We ran HISS on a Sn-for-vanadium substitution in magnesium metavanadate (MgV2O6) [C2/m, no. 12] (substitution level 1/12) (remark: doubtful: a label or description may not fit the structure that was computed) and found that its theoretical widest gap near the Fermi level is 2.939 eV and its theoretical gap between filled and empty levels is 2.939 eV.

When a vanadium-for-Nb substitution in Cs5Nb2S4Cl9 [Immm, no. 71] (substitution level 1/4) is calculated with hybrid DFT (HSE06), the theoretical widest gap near the Fermi level is 2.587 eV and the theoretical gap between filled and empty levels is 2.587 eV.